HfS (space group P63/mmc) by PET-MAD-S 1.6 (machine-learned potential) → highest Γ-point phonon frequency of the simulation cell 368.6 cm-1
B2AlInPAs3 (space group Cm, monoclinic) by DFT-LDA → highest Γ-point phonon frequency of the simulation cell 682.0 cm-1
AgHg2InTeSe3 (space group Cm, monoclinic) by r²SCAN → highest Γ-point phonon frequency of the simulation cell 197.1 cm-1, mixing enthalpy with respect to I-42m AgHg2InSe4 and I-42m AgHg2InTe4 5.905 meV/atom
LuRu2GeSi (space group Fmm2, orthorhombic) by SevenNet-l3i5 (machine-learned potential) → highest Γ-point phonon frequency of the simulation cell 367.3 cm-1
MgCdTeS (space group Pm, monoclinic) by r2SCAN+D3(BJ) → highest Γ-point phonon frequency of the simulation cell 346.6 cm-1
Rh2SnPb3 (space group Pn-3m, cubic) by HSE → highest Γ-point phonon frequency of the simulation cell 149.3 cm-1
Na2FeBr4 (space group Cmmm) by SevenNet-0 (machine-learned potential) → highest Γ-point phonon frequency of the simulation cell 184.6 cm-1
PoSe2 (space group C2/m, monoclinic) by PET-MAD-S 1.6+D3(BJ) (machine-learned potential) → highest Γ-point phonon frequency of the simulation cell 198.6 cm-1
RbTaOI2Br2 (space group C2, monoclinic) by r2SCAN+D3(BJ) → highest Γ-point phonon frequency of the simulation cell 575.7 cm-1, mixing enthalpy with respect to C2 RbTaOBr4 and C2 RbTaOI4 -0.002 meV/atom
BaLaCuS2Te (space group Cmcm) by r²SCAN → highest Γ-point phonon frequency of the simulation cell 264.7 cm-1
MgHF (space group I212121, orthorhombic) by GGA-PBEsol → highest Γ-point phonon frequency of the simulation cell 1796 cm-1
WSTe (space group Pm, monoclinic) by HSE06+D3(BJ) → highest Γ-point phonon frequency of the simulation cell 422.2 cm-1
Ca3MgTe4 (space group Pm-3m) by vdW-DF3-opt2 → highest Γ-point phonon frequency of the simulation cell 185.6 cm-1, mixing enthalpy with respect to Fm-3m CaTe and Fm-3m MgTe 30.40 meV/atom
LaLuNb2S8 (space group I-4) by PET-OMAD-S (machine-learned potential) → highest Γ-point phonon frequency of the simulation cell 402.5 cm-1
RbKAu2C4 (space group P-4m2) by SevenNet-0 (machine-learned potential) → highest Γ-point phonon frequency of the simulation cell 2002 cm-1
Ba3CaFeRuO9 (space group P3m1, trigonal) by HSE → highest Γ-point phonon frequency of the simulation cell 780.2 cm-1, largest local magnetic moment (spin contribution) 2.709 Bohr magnetons, mixing enthalpy with respect to P-3m1 Ba3CaRu2O9 and P-3m1 Ba3CaFe2O9 -88.30 meV/atom